DFT results

Compound & Symmetry & Theory & ΔEf [eV/atom] \\
\hline
Mg2TaPt3 & P4/mmm & DFT-r2SCAN & -0.8 \\